[BEEF-vdW on rev-vdW-DF2 geometries] clean Co(0001), ordered monolayer of the carboxylic acid C13H26O2 (R-COOH → RCOO* + ½ H2, R = dodecyl), packing density 3.81 molecules/nm², 1 per supercell (remark: this kind of calculation missed its lab check; such changes were mostly too negative): ΔΦ = -1.25 eV
[r2SCAN ΔSCF on r2SCAN+rVV10 geometries] clean (110) surface of NiAl, I atom (bonded to 2 Ni of the surface; one of 2 alike) of intact adsorbed SiH2I2, surface concentration Γ = 1.08 nm⁻² (remark: not checked against measurements; partly dissociated, with a bond stretched by over 18%): I 3d5/2 binding energy plus the adsorbate-free surface's work function minus the 3d5/2 binding energy of I bonded to Si in gaseous SiH₂I₂ = -1.78 eV, I 3d5/2 XPS shift due to initial-state effects, relative to Si-bound I in SiH₂I₂ vapor, after adding the work function of the surface without adsorbate = 1.37 eV, final-state term of ΔBE(I 3d5/2) vs. I bonded to Si in gas-phase SiH₂I₂, after adding the work function Φ of the adsorbate-free surface = -3.15 eV